DFT (PBEsol) predicts that ThCr2Si2-type LaCo2Si2 has a density of electronic states g(E) within roughly 0.4 eV on either side of the Fermi level of 0.788 states/eV per atom. hybrid DFT (HSE06) gives a P substitutional on C (PC) (next to 3 Nb and 3 W) in trigonal tantalum niobium tungsten carbide Ta3Nb3W2C4 (space group P3m1) (1 in 16) a density of electronic states g(E) within roughly 0.4 eV on either side of the Fermi level of 0.296 states/eV per atom. hybrid DFT (HSE06) gives orthorhombic strontium calcium gold silicide SrCaAuSi3 (space group Fmmm) a density of electronic states g(E) within roughly 0.4 eV on either side of the Fermi level of 0.143 states/eV per atom. SCAN gives orthorhombic Ir-Rh-Al compound IrRh2Al4 (space group Cmmm) a density of electronic states g(E) within roughly 0.4 eV on either side of the Fermi level of 0.352 states/eV per atom.